crystal & case & theory & shortest Ti-Cu distance from the solute [Å] & Bader charge of the Ti solute [e] & Hirshfeld magnetic moment of the Ti solute [μB] & Voronoi volume of the Ti solute [Å³] \\
\hline
Ti at the Σ9 (114)[1-10] symmetric tilt grain boundary in fcc Cu & most stable site, one solute atom per 1.08 nm² & r2SCAN meta-GGA & 2.57 & 1.42 & 0.00 & 13.2 \\